compound, symmetry, method, result, lab value
Sc2AsTe, P63/mmc, DFT-r2SCAN, density 5.31 g/cm³; energy above competing phases -30 meV/atom; states at Fermi level 0.54 per eV per atom, -
LiGaO2 (lithium gallate), No. 62, r2SCAN+U, density 4.51 g/cm³, "LiGaO2 (orthorhombic, Pna21): density 4.17 g/cm³ (single crystal)"
Ba3SnO, No. 74, DFT-r2SCAN, density 5.54 g/cm³; energy above competing phases -59 meV/atom; cohesive energy 4.07 eV/atom; states at Fermi level 0.02 per eV per atom, -
Sr2Mg(BO3)2, No. 166, r2SCAN+rVV10, density 4.31 g/cm³; cohesive energy 6.29 eV/atom, -
Li6BeO4, No. 15, DFT-r2SCAN, density 2.21 g/cm³; energy above competing phases 51 meV/atom; cohesive energy 4.36 eV/atom, -
PtS2 (platinum disulfide), No. 166, r2SCAN+rVV10, density 7.23 g/cm³; energy above competing phases 9 meV/atom; cohesive energy 4.53 eV/atom, "PtS2 (P-3m1): density 7.66 g/cm³ (298 K), cohesive energy 4.25 eV per atom (heats of formation)"
RuBe3, No. 107, DFT-r2SCAN, density 5.70 g/cm³; cohesive energy 4.78 eV/atom; states at Fermi level 0.049 per eV per atom, -
TaTcSi, No. 62, DFT-r2SCAN, density 11.32 g/cm³; energy above competing phases 117 meV/atom; cohesive energy 6.84 eV/atom; states at Fermi level 0.55 per eV per atom, -